When HfZr3S2Se4Te2 (Cm, No. 8) is calculated with r2SCAN+D3(BJ), the average volume per atom is 26.6 Å³/atom.
We ran MS-PBEl on TlAlPAs (R3m, No. 160) and found that its average volume per atom is 25.5 Å³/atom.